Computed values

## wurtzite ZnO with Ti on 2.08% of the cation sites and compensating vacancies on 2.08% of the cation sites, stress-free, one quasi-random Zn46TiO48 cell, lowest unconstrained path found for polarization reversal in 48 formula units
r2SCAN+rVV10 results
remark: not checked against measurements
switching barrier: 57.5 meV per formula unit

## In2O3 (amorphous), O atom (neighbours In at 2.15 Å (which has 5 O), In at 2.15 Å (5 O), In at 2.18 Å (5 O), In at 2.41 Å (5 O)), defect-free, quenched sample 2, 1 eV broadening, energy scale calibrated to ZnO's measured peak
r2SCAN with half a core hole results
remark: such values missed their lab check; a learned potential made the glass
onset of the O K-edge absorption (where the cross-section reaches 0.25 Mb): 531.08 eV
centroid of the O K-edge absorption (over 528 to 548 eV): 538.49 eV
peak energy of the O K-edge absorption (1st of 3 peaks): 532.9 eV
peak energy of the O K-edge absorption (2nd of 3 peaks): 538.5 eV
peak energy of the O K-edge absorption (3rd of 3 peaks): 544.6 eV

## the reaction MoO2(NH3)* → MoO(NH3)* + O* on Mo/N-terminated β-Mo2N(001)
rev-vdW-DF2 results
remark: this method missed its lab check
activation barrier from the adsorbed reactant: 1.47 eV

## +2 charged peroxide defect (self-trapped holes) in amorphous InGaZnO4 with a low density of 4.75 g cm⁻³, on atoms within a few Å of an O site at the top of the valence band, originally bonded to Zn at 1.87 Å, In at 2.08 Å, In at 2.10 Å, Fermi level at the conduction band minimum, against the perfect film
r²SCAN results
remark: a learned potential made the glass; not checked against measurements, and a related check on crystals missed; one site in one model; the holes would rather be in the valence band
formation energy (charge +2): 3.42 eV

## amorphous In-Ga-Zn oxide (In:Ga:Zn = 1:3:2), O atom (bonded to 1 In and 2 Zn; 3.33 Å from the defect) at an O vacancy (charge +2; the missing O was bonded to 1 In and 2 Ga; nearest metals Ga at 2.2 Å, In at 2.6 Å, Ga at 3.0 Å, Zn at 3.4 Å and In at 3.5 Å)
r²SCAN results
remark: such values missed their lab check; a learned potential made the glass; includes a lasting rearrangement of the glass
quadrupole coupling C_Q of ¹⁷O: 5.54 MHz
field-gradient asymmetry η: 0.51

## gas-phase reaction NbF4(NMe2) → NbF4 + NMe2
ωB97M-V//PBE0-D3(BJ) results
remark: not checked against measurements
bond dissociation enthalpy at 298 K: 290.5 kJ/mol
Gibbs energy of reaction at 298 K and 1 bar: 236 kJ/mol
Gibbs energy of reaction at 500 K and 1 bar: 198 kJ/mol
Gibbs energy of reaction at 700 K and 1 bar: 161 kJ/mol

## surface reaction Al(CH3)Cl_ads → Al(CH3)_ads + Cl_ads on IrAl(110), Al/Ir termination
RPBE//rev-vdW-DF2 results
remark: this method puts whole depositions too far uphill
reaction energy (each species adsorbed separately): 0.16 eV

## interstitial H in amorphous In-Ga-Zn-O with an In:Ga:Zn atomic ratio of 2:2:1, 168-atom sample no. 6, Fermi level at the conduction band minimum, against ½H2
HSE06 (relaxed in HSE06) results
remark: a learned potential made the glass; not checked against measurements; includes a lasting rearrangement of the glass
formation energy at the most stable site (charge -1, as a hydroxyl beside two trapped electrons): -0.04 eV

## entrance-channel complex of the gas-phase RuF5 + SiH2Cl2 → RuHF4 + SiHCl2F exchange reaction, quartet
ωB97X-D3(BJ) results
Si-F distance (bond that the reaction forms): 2.69 Å
Si-F Mayer bond order (bond that the reaction forms): 0.07

## elementary step *H2 + *F → *HF + *H on the Si-terminated (011) surface of PtSi (lattice parameters b < a < c)
rev-vdW-DF2 results
remark: this method missed its lab check
activation barrier from the separately adsorbed reactants: 1.64 eV

## HfO2(-111) (monoclinic, fluorinated surface, 18.3 F/nm²), reaction Hf* + 4 F* + 2 Sn(acac)2(g) → Hf vacancy + HfF2(acac)2(g) + 2 SnF(acac)(g) at a top Hf atom (originally bonded to already come out onto the surface, 6.3 Å from its site, and has 6 F), in a rebuilt form of the surface, 1.31 nm² cell
rev-vdW-DF2//r2SCAN+rVV10 results
remark: r2SCAN+rVV10 missed its lab check on which materials etch; the surface has many rebuilt forms, and lower ones may exist; the surface is metastable, as it has a lower form
overall reaction energy per atom removed: 1.37 eV

## dissociation of SiClN(C(CH3)(NCH3))(CH3)* into SiN(C(CH3)(NCH3))(CH3)* and Cl* on Si-terminated CoSi2(111)
optB88-vdW//rev-vdW-DF2 results
remark: not checked against measurements
reaction energy (each species adsorbed separately): 0.16 eV

## gas-phase dissociative electron attachment e⁻ + SnF4(NHMe2) → SnF3(NHMe2)⁻ (as loosely held pieces) + F
ωB97M-V//ωB97X-D3(BJ) results
remark: not checked against measurements
thermochemical threshold energy at 0 K: 1.41 eV

## AlH(N(CH3)3) on the (0001) surface of cobalt
rev-vdW-DF2 results
remark: this method missed its lab check
formation energy (against Al(s), CH4(g), NH3(g) and H2(g)): 0.54 eV

## reaction Al(N(CH3)2)2(Cp)* → Al(N(CH3)2)(Cp)* + N(CH3)2* on Al-terminated Al3Ti(110)
RPBE//rev-vdW-DF2 results
remark: this method puts whole depositions too far uphill
reaction energy (each species adsorbed separately): -0.70 eV

## β-Si3N4 (0001) surface without adsorbates, Ga atom (bonded to 3 N of the surface) of reacted GaMe3 (split into Ga (on N) and 3 × CH3 (on Si)), coverage 0.67 per nm²
HSE06 ΔSCF on r2SCAN+rVV10 geometries results
remark: its lab check passed, but had no case like this; the surface is metastable, as it has a lower form; its calibration, in a metal, may not carry over; other products may be lower
core-level Ga 2p3/2 binding energy (from the vacuum level of the adsorbate-free surface, calibrated to one measured line): 1124.01 eV

## polar dissociation of an isolated CuF(OH) molecule to CuF⁺ and OH⁻ by electron impact
CCSD(T)//ωB97X-D3(BJ) results
remark: not checked against measurements
thermochemical threshold energy at 0 K: 11.56 eV

## palladium silicide (Pd2Si) in P-62m, (10-11)-oriented surface, outer planes as cut: Pd/Si/PdSi/Si at depths of 0.0/0.2/0.7/1.2 Å
rev-vdW-DF2 results
remark: not checked against measurements
work function: 4.83 eV
lab value: Pd2Si (P-62m): work function = 5.1 eV (approximate mid-value of reported values)

## bare Mo(110), ordered monolayer of the carboxylic acid C13H10O2 (R-COOH → RCOO* + ½ H2, R = biphenyl-4-yl), 3.58 molecules per nm², 1 per cell
optB88-vdW on rev-vdW-DF2 geometries results
remark: not checked against measurements; a carboxylate has bent over, and binds through its carbon too
reaction energy per molecule (from the uncoated surface and the gas, negative if favourable): -3.17 eV

## overall reaction RuF5(g) + (5/6) (CH3)3CNH2(g) → Ru(s) + (5/6) CH3CCH(g) + (5/6) HCN(g) + 5 HF(g)
CCSD(T) with measured sublimation enthalpies results
reaction enthalpy at 298 K: -2.32 eV

## gaseous PF2, name: phosphorus difluoride
ωB97M-V without VV10//ωB97X-D3(BJ) results
dipole moment: 1.04 D

## surface-bound Ta(CH2)(CH3) on aluminum-terminated Al3Ta(110)
RPBE//rev-vdW-DF2 results
remark: the same calculation in rev-vdW-DF2 missed its lab check
formation energy (against Ta(s), CH4(g) and H2(g)): 2.63 eV

## amorphous SiO2 with 4.1×10¹⁴ OH/cm², reaction [C2H5O]* + MoO2Cl2 → Cl* + [C2H5O]MoO2Cl at a full inhibitor layer of ethanol (bound by EtOH + OH* → C2H5O* + H2O; 3.4 per nm²), 1.45 nm² cell
r2SCAN+rVV10 results
remark: not checked against measurements; an unconfirmed saddle; one patch of a glass that a learned potential made; the slab has a lower form
transition-state energy (relative to the separated reactants): 0.54 eV
activation barrier (from the adsorbed state): 1.11 eV

## reaction RhF* + H* → Rh* + HF* on Si-terminated MnP-type RhSi(011) (axes b < a < c)
optB88-vdW//rev-vdW-DF2 results
remark: the same calculation in rev-vdW-DF2 missed its lab check; a bond is so stretched that an adsorbate may be little more than its pieces; the saddle is only one stage's, and another may be higher; the barrier may be far too high, as the path may not begin at the reactant's lowest pose; the path may not begin at the reactant's pose; DFT didn't follow the whole path
activation barrier from the separately adsorbed reactants: 1.11 eV